compound & space group & method & remark & calculated minimum vertical gap between the valence and conduction bands [eV] \\
\hline
C8H10Cu2F4N4O2 & P21/c, monoclinic & HSE06 hybrid DFT & - & 3.46 \\
RbErP2Se7 & C2, monoclinic & r2SCAN+rVV10 & 4f levels left out & 1.71 \\